Calculated properties

| Compound | Space group | Method | Calculated electronic band gap [eV] |
|---|---|---|---|
| Ti2ZrPb3O9 | #8 | PBE0 | 4.08 |